Q: What does HSE06+BSE give for BaGeN2 (space group I-42d)?
A: The R(589 nm) is 18.91 % and the RI at 589 nm is 2.539.

Task: estimate the EV93 result for tetragonal ZnPbSe₂ (space group #123).
Answer: R(589 nm) 55.92 %, imaginary refractive index (589 nm) 3.269, RI at 193 nm 1.105 and imaginary refractive index (193 nm) 1.660